DFT results

yttrium fluoroselenide (YSeF) in No. 11, at T = 300 K
functional: r²SCAN
phonon frequency below which 50% of the heat is carried: 42 cm⁻¹
phonon frequency below which 90% of the heat is carried: 130 cm⁻¹

Ta₂Nb₃Mo₂ in No. 166
functional: r²SCAN
plasma frequency: 6.5 eV
Fermi-surface rms of the electron group velocity: 0.54 ×10⁶ m/s
ħω_ln: 16 meV
coupling-weighted RMS phonon energy: 19 meV
product λ⟨ω²⟩ of electron-phonon coupling strength and mean-square phonon energy: 250 meV²
energy below which phonons contribute 50% of the EPC constant λ: 18 meV